{"compound": "Zr₂CuSe₄", "space_group": "Fd3̄m, cubic", "method": "PBEsol", "volume [Å³ per atom]": 22}